Computed values

formula, space group, system, functional, remark, substitution energy [eV]
Ge13SiC2, P1, "Sb substituting for Ge (site 2 of 13), 1 in 26", BLYP, doubtful: it includes the strain energy of another functional's geometry, 0.36
D022 NbPd3, I4/mmm, "Pt(Pd) (site 1 of 2), 1/27 substitution", r2SCAN+D3(BJ)-ATM, -, -0.45
D019 Ir3W, P63/mmc, "Ru(W), 1/6 substitution", PET-OMat-S (machine-learned potential), -, 1.79
Cl4Hg2K2O3S, P21/m, "In(Hg) (next to 2 Cl), 1/4 substitution", AM05, doubtful: it includes the strain energy of another functional's geometry, -0.47
Se2Te, -, "Ga(Te) in a sheet, 1/16 substitution", SevenNet-l3i5 (machine-learned potential), -, -0.82
HP2-S2Si, -, "W(Si) (site 1 of 3), 1/12 substitution", r2SCAN, -, 2.07
HfNi2Si2, P4/nmm, "Ti(Hf), 1/8 substitution", WC, doubtful: it includes the strain energy of another functional's geometry, 0.65
Au7Zn, Fm-3m, "Li(Zn), 1/4 substitution", PBEsol, -, -0.81
Pd7InGe2, Fmmm, "Si substituting for Ge, 1 in 6", r2SCAN+SOC, doubtful: it includes the strain energy of another functional's geometry, -0.60
Si3Y, I4/mmm, "Sn(Si) (site 2 of 2), 1/24 substitution", PET-OMat-S (machine-learned potential), -, 0.59
YInV2O8, I-4m2, "Mo substituting for V (site 2 of 2), 1 in 8", HSE06, doubtful: it includes the strain energy of another functional's geometry, 3.19
Ca4N4Ti, P-1, "Ta(Ti), 1/4 substitution", optB88-vdW, doubtful: it includes the strain energy of another functional's geometry, 0.80